DFT results

## Cr2TaNbSe8 in Pm, monoclinic
PBE results
remark: doubtful: it includes the strain energy of another functional's geometry
energy of mixing from CrTaSe4 and CrNbSe4 in the Pmn21 structure: 0.612 meV/atom